Computed values

NaK2Cl3 [P-3m1], (0001) biaxial strain, ε = -1.2% by GGA-PBE => volume 28.6 Å3/atom
4H-Ge, (10-10) biaxial strain, ε = -3% by Tersoff (force field) (remark: without LO-TO splitting) => ω_max(Γ) 356 cm⁻¹ [observed: unstrained Ge (diamond, Fd-3m): highest zone-centre phonon 300.7 cm⁻¹ (single crystal, 298 K, Raman scattering)]
BiInCu [I4mm] by DFT-LDA => volume 21.7 Å3/atom
MoWS3Se [P3m1], -3.6% axial strain in the [0001] direction by PET-OMat-S+D3(BJ) (machine-learned potential) => volume 17.5 Å3/atom
InScN2 [P3m1], at 3 GPa by GGA-PBEsol => theoretical VBM–CBM gap 1.52 eV
TiWO4 [Cmmm], -1.5% equibiaxial strain in (100), other strain components zero by TPSS => density of states within about 0.2 eV of the Fermi energy 0.565 states/eV per atom
Ni3Co2Si10 [Immm], (001) biaxial strain, ε = +1% by PET-OMat-S (machine-learned potential) => volume 13.1 Å3/atom
Mo2HfSrP6 [Pma2] by PET-OMAD-S (machine-learned potential) => wavenumber of the lowest-lying optical phonon at the Brillouin zone centre (negative if imaginary) -174.7 cm⁻¹